Computed values

HSE06@PBE predicts that kyawthuite (BiSbO4) in C2/c (+2.4% shear strain between [010] and [001]) has a calculated minimum direct band gap of 4.443 eV. SCAN predicts that trigonal Ca₂Zn₂S₃Se in P3m1 has a cell volume per atom of 25.6 Å³ per atom.